Computed values

[RPBE at r2SCAN's lattice] CaF2 (Fm-3m), interstitial H, charge -1, Oh symmetry: average H–F bond length over 8 bonds to the defect H = 2.500 Å